Simulation summary

Ta4CoSi (P4/mcc)
functional: r²SCAN+rVV10
width of the hyperbolic range of photon energy: 0.00 eV
chroma C*: 1
lightness L*: 78
redness a*: 0.00
yellowness b*: -1
least plasma energy over polarisations: 2.20 eV

Zr2CdTe (Fm-3m, No. 225)
functional: r²SCAN+rVV10
width of the hyperbolic range of photon energy: 0.00 eV
chroma C*: 10
lightness L*: 85
redness a*: 4
yellowness b*: 9
least plasma energy over polarisations: 4.23 eV

BaHg2In6 (P4/mmm)
functional: r²SCAN+rVV10
width of the hyperbolic range of photon energy: 0.00 eV
chroma C*: 2
lightness L*: 92
redness a*: 1
yellowness b*: 1
least plasma energy over polarisations: 4.31 eV

Ga3TaSi2N4 (P-6m2, No. 187)
functional: r²SCAN+rVV10
width of the hyperbolic range of photon energy: 1.07 eV
chroma C*: 5
lightness L*: 90
redness a*: 2
yellowness b*: 5
least plasma energy over polarisations: 0.42 eV

ScBeB (P6_3/mmc, No. 194)
functional: r²SCAN
width of the hyperbolic range of photon energy: 0.00 eV
chroma C*: 9
lightness L*: 81
redness a*: -2
yellowness b*: 8
least plasma energy over polarisations: 3.69 eV

Pt9Si (Cmmm, No. 65)
functional: r²SCAN
width of the hyperbolic range of photon energy: 0.00 eV
chroma C*: 5
lightness L*: 86
redness a*: 0.00
yellowness b*: 5
least plasma energy over polarisations: 4.23 eV

Ta2WB6 (P6/mmm, No. 191)
functional: r²SCAN
width of the hyperbolic range of photon energy: 0.00 eV
chroma C*: 2
lightness L*: 89
redness a*: -2
yellowness b*: 1
least plasma energy over polarisations: 6.86 eV

LuAu3 (Pmmn)
functional: r²SCAN+rVV10
width of the hyperbolic range of photon energy: 0.00 eV
chroma C*: 11
lightness L*: 82
redness a*: -1
yellowness b*: 11
least plasma energy over polarisations: 4.75 eV

MgPd2Sn (P4/mmm, No. 123)
functional: r²SCAN
width of the hyperbolic range of photon energy: 0.00 eV
chroma C*: 26
lightness L*: 76
redness a*: 19
yellowness b*: 18
least plasma energy over polarisations: 6.41 eV

SrTl2Sn (P4/mmm, No. 123)
functional: r²SCAN
width of the hyperbolic range of photon energy: 0.00 eV
chroma C*: 1
lightness L*: 90
redness a*: -1
yellowness b*: 1
least plasma energy over polarisations: 6.56 eV

Pd3PtIn4 (Im-3m, No. 229)
functional: r²SCAN
width of the hyperbolic range of photon energy: 0.00 eV
chroma C*: 3
lightness L*: 74
redness a*: 3
yellowness b*: 2
least plasma energy over polarisations: 7.37 eV

zirconium silicon selenide (P4/nmm, No. 129)
functional: r²SCAN
width of the hyperbolic range of photon energy: 0.00 eV
chroma C*: 3
lightness L*: 71
redness a*: -3
yellowness b*: 1
least plasma energy over polarisations: 1.17 eV

ScPtP (Pnma, No. 62)
functional: r²SCAN
width of the hyperbolic range of photon energy: 0.00 eV
chroma C*: 2
lightness L*: 76
redness a*: -1
yellowness b*: 1
share of sunlight that a flat surface absorbs: 52 %

Ta2Se (P4/nmm, No. 129)
functional: r²SCAN+rVV10
width of the hyperbolic range of photon energy: 0.00 eV
chroma C*: 7
lightness L*: 74
redness a*: 4
yellowness b*: 5
least plasma energy over polarisations: 2.18 eV

Sr5Au4Te3 (P-3m1, No. 164)
functional: r²SCAN+rVV10
width of the hyperbolic range of photon energy: 0.19 eV
chroma C*: 17
lightness L*: 63
redness a*: 8
yellowness b*: 14
least plasma energy over polarisations: 0.91 eV

Zr3Bi2Sb (Cmcm, No. 63)
functional: r²SCAN+rVV10
width of the hyperbolic range of photon energy: 0.00 eV
chroma C*: 3
lightness L*: 76
redness a*: 0.00
yellowness b*: 3
least plasma energy over polarisations: 2.18 eV